Simulation summary

compound; space group; case; functional; remark; result; measured
Li₂AgCl₃; Immm; (010) facet, 10.5 Å film; HSE06; -; ionization potential (IP) 6.84 eV; -
Ta3SiGe4; P-43m; -; PET-OMat-S (machine-learned potential); -; average volume per atom 24.6 Å³/atom; -
SnSiO4; I-4; Ag substituting for Si, 1 in 5; LDA; -; "net spin magnetic moment per cell 1 μ_B; highest spin magnetic moment among all atomic sites 0.184 μ_B"; -
InGa2P3; P3m1; Mg substituting for Ga (site 1 of 2), 1 in 8; PBEsol; -; "computed width of the largest electronic gap close to EF 0.957 eV; computed energy separation between the highest filled and lowest empty states 0.000 eV"; -
InPN₂; P3m1; -; LDA; doubtful; average band velocity magnitude at EF 4.793 10⁵ m/s; -
Al₂Ga₃BN₆; P3m1; -; PBEsol; -; "longitudinal sound velocity vl (polycrystalline) 8.805 km/s; transverse sound velocity vt of the polycrystalline aggregate 5.083 km/s; Debye temperature (elastic) 779.6 K"; -
ordered W₀.₅Mo₀.₅N; P3m1; point defect V_N× (site 3 of 4), 32-atom cell; PBEsol; -; density of states within about 0.4 eV of the Fermi energy 0.412 states/eV per atom; -
CuTe2I; P21/c; (100) surface, 7.9 Å film; TPSS; -; computed band gap 0.00 eV; bulk CuTe2I (P21/c): optical gap = 1.2 eV (single crystal, 298 K, spectral reflectance)
Hf2PtCu; P4/mmm; (110) surface, 4.7 Å film; RPBE; doubtful: it includes the strain energy of another functional's geometry; surface energy σ 1.49 J m⁻²; -
HfZrC; Pmn2₁; point defect Na_Hf, 1 in 8; LDA; -; ΔE_sub 3.73 eV; -
ordered Mg₀.₂₅Cd₀.₂₅Zn₀.₅O; P3m1; -; PBEsol; -; average volume per atom 12.8 Å³/atom; -
bcc W; -; -; PBEsol; -; unit-cell parameter a 3.156 Å; a = 3.165 Å (bcc, hydrogen annealed at 1400 C)
BiSbTe₃; -; point defect V_Sb× in a sheet, 20-atom cell; PBEsol; doubtful: the moment doesn't fit the electron count, so bands are partly filled on this k-mesh; "net spin magnetic moment per cell 0.506 μ_B; highest spin magnetic moment among all atomic sites 0.038 μ_B"; -
BeZnO₂; P3m1; -; SevenNet-l3i5 (machine-learned potential); -; average volume per atom 9.6 Å³/atom; -
eta-Hf3N2; R-3m; neutral N vacancy, 35-atom cell; r²SCAN; -; "average outward relaxation of the first-neighbor shell around the defect 0.039 Å; largest displacement magnitude among host-lattice atoms 0.045 Å"; -
periclase (MgO); -; (110) facet, 7.4 Å film; RPBE+D3; -; ionization potential (IP) 4.49 eV; MgO (Fm-3m): ionisation energy = 9.1 eV (UPS)
TiSSe; P6₃mc; freestanding sheet, 4 layers; LDA; doubtful; ionization potential (IP) 6.09 eV; -
bcc In; -; (001) facet, 9.5 Å film; r²SCAN; doubtful: it includes the strain energy of another functional's geometry; surface energy σ 0.38 J m⁻²; In (phase not stated): mean surface energy = 0.674 J/m² (high temperature, printed temperature unit doubtful)
ordered CuGa₀.₅Al₀.₅O₂; C2/m; (010) facet, 7.4 Å film; PBE; -; computed smallest valence-to-conduction band gap at the same k-point 0.849 eV; -
cubic GeTe; -; (100) facet, 6.0 Å film; LDA; -; computed band gap 0.61 eV; bulk GeTe (R3m): optical gap = 0.8 eV (crystalline, approximate absorption edge, probably Burstein-shifted above the true gap)
B32 LiCd; -; -; rSCAN; -; "density of states within about 0.2 eV of the Fermi energy 0.306 states/eV per atom; average band velocity magnitude at EF 11.04 10⁵ m/s"; -
Ba₃Al₂Si₂; Immm; (100) facet, 8.5 Å film; PBE; -; density of states within about 0.2 eV of the Fermi energy 0.815 states/eV per atom; -
ScInO₃; R32; -; PBEsol; -; "unit-cell parameter a 5.408 Å; unit-cell edge length c 14.47 Å; density ρ 5.649 g/cc; mean distance to the closest neighbouring atom 2.096 Å; average distance d_avg from Sc to the 6 nearest atoms 2.129 Å"; -
BaPtSi₃; I4mm; point defect Ca_Ba, 1 in 5; PBEsol; -; ΔE_sub 0.03 eV; -
Cs₃HF₂; Immm; -; SevenNet-l3i5 (machine-learned potential); -; average volume per atom 30.4 Å³/atom; -
Al₄In₂PAs₅; Pm; -; PET-MAD-S 1.6 (machine-learned potential); -; average volume per atom 24.2 Å³/atom; -
Si₃H; -; freestanding sheet, with Br for the outermost H; r²SCAN; -; ionization potential (IP) 5.54 eV; -
ordered Sc₀.₅In₀.₅N; Pmmn; (010) facet, 9.1 Å film; HSE06; -; computed smallest valence-to-conduction band gap at the same k-point 2.896 eV; -
M'-LuTaO4; P2/c; (010) surface, 10.8 Å film; MACE-MPA-0 (machine-learned potential); -; surface energy σ 0.77 J m⁻²; -
AuBe; P213; (001) surface, 4.7 Å film; PBEsol; -; "mean distance to the closest neighbouring atom 2.333 Å; slab thickness between the outermost nuclei 2.744 Å; shortest interatomic distance d_min 2.333 Å"; -
ordered Sn₀.₁₂₅Si₀.₃₇₅Ge₀.₅; P-43m; -; LDA; -; average volume per atom 22.4 Å³/atom; -
ordered Ga₀.₆Al₀.₄P₀.₆As₀.₄; Cm; -; PET-OMat-S (machine-learned potential); -; formation energy from the elements -0.45 eV atom⁻¹; -